compound; system; functional; remark; result
interstitial H in amorphous InGaZnO4 of low density (5.24 g/cm³); 168-atom sample no. 1, Fermi level at the conduction band minimum, against ½H2; HSE06; "a learned potential made the glass; not checked against measurements"; "formation energy at the most stable site in charge state +1 -0.71 eV; defect formation energy at the lowest-energy site (q = -1, only the hydride counted for q = -1) -0.04 eV; defect formation energy at the lowest-energy site (q = -1, OH beside two trapped electrons) -0.74 eV"
an O vacancy in amorphous In-Ga-Zn oxide (In:Ga:Zn = 3:2:1); 174-atom sample no. 8, Fermi level at the conduction band minimum, against ½O2; r2SCAN; "a learned potential made the glass; not checked against measurements"; "formation energy at the most stable site in charge state +2 2.00 eV; formation energy at the most stable site in charge state 0 2.28 eV"
H_i in amorphous Ga2O3; 180-atom sample no. 6, Fermi level at the conduction band minimum, against ½H2; r2SCAN; "a learned potential made the glass; not checked against measurements; includes a lasting rearrangement of the glass"; defect formation energy at the lowest-energy site (q = -1, OH beside two trapped electrons) 0.12 eV
hydrogen interstitial (H_i) in a-In-Ga-Zn-O with In:Ga:Zn = 1:3:6; 154-atom sample no. 7, Fermi level at the conduction band minimum, against ½H2; r2SCAN; "a learned potential made the glass; not checked against measurements"; "formation energy at the most stable site in charge state +1 -0.81 eV; defect formation energy at the lowest-energy site (q = -1, only the hydride counted for q = -1) 0.35 eV"
V_O in a-In-Ga-O (In:Ga = 2:1); 180-atom sample no. 6, Fermi level at the conduction band minimum, against ½O2; DD-PBE0; "a learned potential made the glass; not checked against measurements; corrected for the glass's own relaxation"; formation energy at the most stable site in charge state +2 2.07 eV
hydrogen interstitial (H_i) in amorphous In-Zn oxide with In:Zn = 1:2; 156-atom sample no. 6, Fermi level at the conduction band minimum, against ½H2; HSE06 (relaxed in HSE06); "a learned potential made the glass; not checked against measurements"; "formation energy at the most stable site in charge state +1 -1.15 eV; defect formation energy at the lowest-energy site (q = -1, only the hydride counted for q = -1) 0.67 eV"
hydrogen interstitial (H_i) in a-In-Ga-Zn-O with In:Ga:Zn = 1:3:2; 168-atom sample no. 2, Fermi level at the conduction band minimum, against ½H2; DD-PBE0; "a learned potential made the glass; not checked against measurements; includes a lasting rearrangement of the glass"; defect formation energy at the lowest-energy site (q = -1, OH beside two trapped electrons) -0.20 eV
V_O in a-Ga-Zn-O (Ga:Zn = 1:1); 162-atom sample no. 6, Fermi level at the conduction band minimum, against ½O2; r2SCAN; "a learned potential made the glass; not checked against measurements"; "formation energy at the most stable site in charge state +2 3.06 eV; formation energy at the most stable site in charge state 0 2.97 eV"
interstitial H in amorphous In-Ga-Zn oxide (In:Ga:Zn = 2:2:1); 168-atom sample no. 2, Fermi level at the conduction band minimum, against ½H2; HISS; "a learned potential made the glass; not checked against measurements"; "formation energy at the most stable site in charge state +1 -1.13 eV; defect formation energy at the lowest-energy site (q = -1, only the hydride counted for q = -1) -0.19 eV; defect formation energy at the lowest-energy site (q = -1, OH beside two trapped electrons) -0.49 eV"
V_O in a-In-Ga-O (In:Ga = 3:1); 180-atom sample no. 1, Fermi level at the conduction band minimum, against ½O2; DD-PBE0; "a learned potential made the glass; not checked against measurements; corrected for the glass's own relaxation"; formation energy at the most stable site in charge state 0 2.25 eV
O-vacancy defect in a-In-Ga-Zn-O of metal composition In:Ga:Zn = 2:3:1 (atomic); 174-atom sample no. 2, Fermi level at the conduction band minimum, against ½O2; r2SCAN; "a learned potential made the glass; not checked against measurements"; "formation energy at the most stable site in charge state +2 1.66 eV; formation energy at the most stable site in charge state 0 2.62 eV"
O-vacancy defect in a-In-Ga-Zn-O of metal composition In:Ga:Zn = 5:1:3 (atomic); 168-atom sample no. 6, Fermi level at the conduction band minimum, against ½O2; HISS; "a learned potential made the glass; not checked against measurements"; "formation energy at the most stable site in charge state +2 2.08 eV; formation energy at the most stable site in charge state 0 2.85 eV"
interstitial H in amorphous In-Zn oxide (In:Zn = 2:1); 168-atom sample no. 5, Fermi level at the conduction band minimum, against ½H2; HSE06; "a learned potential made the glass; not checked against measurements; the trap may ionise in a larger cell; includes a lasting rearrangement of the glass"; defect formation energy at the lowest-energy site (q = -1, OH beside two trapped electrons) 0.44 eV
O-site vacancy in the amorphous phase of In2O3; 180-atom sample no. 3, Fermi level at the conduction band minimum, against ½O2; HSE06 (relaxed in HSE06); "a learned potential made the glass; not checked against measurements"; "formation energy at the most stable site in charge state +2 1.43 eV; formation energy at the most stable site in charge state 0 2.39 eV"
hydrogen interstitial (H_i) in a-In-Ga-Zn-O with In:Ga:Zn = 3:1:1; 168-atom sample no. 3, Fermi level at the conduction band minimum, against ½H2; HISS; "a learned potential made the glass; not checked against measurements; includes a lasting rearrangement of the glass"; defect formation energy at the lowest-energy site (q = -1, OH beside two trapped electrons) -0.01 eV
an O vacancy in amorphous In-Ga-Zn oxide (In:Ga:Zn = 10:1:1); 177-atom sample no. 5, Fermi level at the conduction band minimum, against ½O2; HSE06; "a learned potential made the glass; not checked against measurements"; "formation energy at the most stable site in charge state +2 1.19 eV; formation energy at the most stable site in charge state 0 1.90 eV"